Au₂K₂I₃Cl₃ (space group Fmm2)
functional: PBE
theoretical density: 4.189 g cm⁻³
mean nearest-neighbour (NN) spacing: 2.674 Å
a-axis length: 11.40 Å
unit-cell edge length b: 11.50 Å
c-axis length: 11.61 Å
mean distance d_avg of the 12 nearest atoms from the K site: 4.055 Å

ordered Mg₀.₅Zn₀.₅Se (space group R3m)
functional: PBEsol
arithmetic mean of the Voigt and Reuss shear moduli: 19.94 GPa
Hill-averaged Young's modulus: 53.41 GPa
C11: 87.78 GPa
C12: 40.85 GPa
C13: 35.93 GPa